Calculated properties

LuPt₂Si in Pnma, structure relaxed with r2SCAN, axes chosen so that a > b > c by r2SCAN + spin-orbit coupling => areal ballistic conductance for transport normal to the (001) plane 0.340 ×10¹⁵ S/m², areal ballistic conductance for transport normal to the (100) plane 0.209 ×10¹⁵ S/m², areal ballistic conductance for transport normal to the (010) plane 0.348 ×10¹⁵ S/m², areal ballistic conductance for transport normal to the (110) plane 0.279 ×10¹⁵ S/m², areal ballistic conductance for transport normal to the (101) plane 0.302 ×10¹⁵ S/m², areal ballistic conductance for transport normal to the (011) plane 0.329 ×10¹⁵ S/m²
fluorite-type platinum dialuminide by RPBE (remark: not checked against measurements) => areal ballistic conductance for transport normal to the (001) plane 0.902 ×10¹⁵ S/m², areal ballistic conductance for transport normal to the (110) plane 0.870 ×10¹⁵ S/m², areal ballistic conductance for transport normal to the (111) plane 0.902 ×10¹⁵ S/m², direction-averaged specific Sharvin conductance 0.891 ×10¹⁵ S/m²
RhSn₄ in I4₁/acd, structure optimized with r2SCAN by r2SCAN + spin-orbit coupling => areal ballistic conductance for transport normal to the (001) plane 0.265 ×10¹⁵ S/m², areal ballistic conductance for transport normal to the (100) plane 0.315 ×10¹⁵ S/m², areal ballistic conductance for transport normal to the (110) plane 0.327 ×10¹⁵ S/m², areal ballistic conductance for transport normal to the (101) plane 0.320 ×10¹⁵ S/m², areal ballistic conductance for transport normal to the (111) plane 0.329 ×10¹⁵ S/m²
NbIrSi in Pnma, r2SCAN structure, axes b < a < c by r2SCAN + spin-orbit coupling => areal ballistic conductance for transport normal to the (111) plane 0.157 ×10¹⁵ S/m²
TaCoSi in Pnma, r2SCAN structure, axes b < a < c by DFT (PBEsol) => areal ballistic conductance for transport normal to the (001) plane 0.128 ×10¹⁵ S/m², areal ballistic conductance for transport normal to the (100) plane 0.110 ×10¹⁵ S/m², areal ballistic conductance for transport normal to the (010) plane 0.158 ×10¹⁵ S/m², areal ballistic conductance for transport normal to the (110) plane 0.149 ×10¹⁵ S/m², areal ballistic conductance for transport normal to the (101) plane 0.118 ×10¹⁵ S/m², areal ballistic conductance for transport normal to the (011) plane 0.153 ×10¹⁵ S/m²
In₇Pt₃ in Im3̄m, structure optimized with r2SCAN by HSE06 hybrid DFT => areal ballistic conductance for transport normal to the (001) plane 0.375 ×10¹⁵ S/m², areal ballistic conductance for transport normal to the (110) plane 0.345 ×10¹⁵ S/m², areal ballistic conductance for transport normal to the (111) plane 0.351 ×10¹⁵ S/m²
Cu₂Sc in I4/mmm, structure optimized with r2SCAN by DFT (PBEsol) => areal ballistic conductance for transport normal to the (001) plane 0.488 ×10¹⁵ S/m², areal ballistic conductance for transport normal to the (100) plane 0.553 ×10¹⁵ S/m², areal ballistic conductance for transport normal to the (110) plane 0.593 ×10¹⁵ S/m², areal ballistic conductance for transport normal to the (101) plane 0.557 ×10¹⁵ S/m², areal ballistic conductance for transport normal to the (111) plane 0.586 ×10¹⁵ S/m²
BaSn in Cmcm, r2SCAN structure, axes c < a < b by LAK => areal ballistic conductance for transport normal to the (001) plane 0.0970 ×10¹⁵ S/m², areal ballistic conductance for transport normal to the (100) plane 0.0692 ×10¹⁵ S/m², areal ballistic conductance for transport normal to the (010) plane 0.0341 ×10¹⁵ S/m², areal ballistic conductance for transport normal to the (110) plane 0.0670 ×10¹⁵ S/m², areal ballistic conductance for transport normal to the (101) plane 0.0874 ×10¹⁵ S/m², areal ballistic conductance for transport normal to the (011) plane 0.0921 ×10¹⁵ S/m²